DFT results

We ran DFT (r2SCAN) on Sn at the Cu(111)/N-terminated wurtzite AlN(000-1) coincidence interface (Γ = 1/0.72 atoms/nm², 13:9 interface supercell, twisted by 13.9°, AlN lattice strained -2.2% and -2.2%) (remark: not checked against measurements; an idealized interface, with no sites tried inside the AlN; the fracture surfaces are metastable; the conductor would break within itself first; includes a transfer of charge that parted faces wouldn't have) and found that its free-surface segregation energy of a solute from a substitutional site in bulk Cu to the AlN fracture surface (negative if bound) is -3.82 eV.
When an O atom (bonded to 2 In and 1 Ga; 2.93 Å from the defect) at interstitial H (charge +1; as a hydroxyl; nearest metals In at 2.5 Å, In at 2.6 Å, In at 2.7 Å, Zn at 2.9 Å and Ga at 3.2 Å) in underdense amorphous InGaZnO₄ of density 4.75 g/cm³ is calculated with DFT (r2SCAN) (remark: not checked against measurements; a learned potential made the glass; without the cell's charged background, about 0.2 eV higher per unit of positive charge; with the core hole its sign may differ), the O 1s binding energy shift without final-state effects, relative to the O average in the defect-free film is -0.02 eV and the defect-induced initial-state shift in the O 1s binding energy of the same atom is 0.16 eV.
We ran ωB97M-V//ωB97X-D3(BJ) on the gas-phase dissociation SiCpMe⁻ (rearranged) → SiCp⁻ (rearranged) + CH3 (remark: not checked against measurements; a ground state's spin is unsure) and found that its dissociation energy at 0 K is 2.53 eV.
When B on Ta's site in ferroelectric LiTaO3 (space group R3c) (with the pure elements as reservoirs) is calculated with hybrid DFT (HSE06) (remark: a hybrid suits this metal reservoir poorly; not checked against measurements), the ΔHf (EF = E_VBM + Eg/2) is 5.51 eV, the most stable charge state with the Fermi level at midgap is -2 e and the ΔEf(q = -2) with the Fermi energy at the VBM is 10.99 eV.
When solute Li atoms in cubic zirconium mononitride (space group Fm-3m, no. 225) (chemical potentials bounded by the elemental phases or spontaneous vacancy formation, competing compounds not considered) is calculated with optB86b-vdW on r2SCAN geometries (remark: not checked against measurements), the equilibrium Ea for interstitial diffusion from the ground-state site, Zr-rich is 4.46 eV and the equilibrium Ea for interstitial diffusion from the ground-state site, N-rich is 7.28 eV.
When C on S's site beside C on S's site in the same plane in free-standing monolayer 2H-MoS2 is calculated with rev-vdW-DF2 (remark: such values missed their lab check), the transition level ε(+1/0) measured from the VBM is -0.29 eV, the transition level ε(+1/0) measured down from the CBM is 2.01 eV, the (+1/0) charge transition level relative to the vacuum level is -6.45 eV, the transition level ε(0/−1) measured from the VBM is 1.24 eV, the transition level ε(0/−1) measured down from the CBM is 0.49 eV and the (0/-1) charge transition level relative to the vacuum level is -4.92 eV.
We ran CCSD(T)//ωB97X-D3(BJ) on the gas-phase dissociation ZnMe(OMe) → Zn(OMe) + CH3 (remark: not checked against measurements) and found that its energy required to break the bond at T = 0 K is 3.31 eV.
We ran HSE06+rVV10 on r2SCAN+rVV10 geometries on Ni single atom + V_Se(top) in free-standing 1H-WSe₂ monolayer (where the adatom comes to rest from above, 2D periodic sheet model with 80 atoms) and found that its E_HOMO − E_vac (atom side) is -5.48 eV and its LUMO energy referenced to vacuum at the atom-bearing face is -3.83 eV.
We ran rev-vdW-DF2 on the NH₂ overlayer on C54 TiSi₂(131) (mixed Si/Ti termination, a < b < c) (supercell area of 1.11 nm²) (remark: at best metastable in rev-vdW-DF2; lies above a mixture of thinner and denser layers in rev-vdW-DF2) and found that its work function at a coverage of 13.6 per nm² is 2.83 eV and its average Bader charge per adsorbate at a coverage of 13.6 nm⁻² is -0.71 e.
We ran CCSD(T)//ωB97X-D3(BJ) on the gas-phase ion-pair formation e⁻ + ZrCpH2 → ZrCpH⁺ + H⁻ + e⁻ (remark: not checked against measurements) and found that its thermodynamic energy threshold E_thr at 0 K is 8.30 eV.
When a 6-atom Pd cluster on Ta(110) (unreacted with the surface) is calculated with DFT (PBEsol) (remark: the same calculation in r2SCAN+rVV10 missed its lab check), the energy of the heaped or upright form less the flat-lying form is 2.18 eV.
When a missing oxygen atom next to aluminum-site carbon in alpha-aluminum oxide (q = +1) is calculated with DFT (r2SCAN) (remark: such values missed their lab check, which had only other elements), the initial-state Al 2p core-level binding energy shift relative to the pristine crystal for an atom 2.4 Å from the defect center is 0.89 eV, the aluminum 2p initial-state core-level shift (CLS) in binding energy with respect to the pristine crystal, for the one atom with the lower value among 2 inequivalent types 2.5 Å from the center of the defect is 0.29 eV and the Al 2p BE shift vs. defect-free bulk in the initial-state approximation (single atom 2.5 Å from the defect centre, higher-valued of 2 environments at this distance) is 0.67 eV.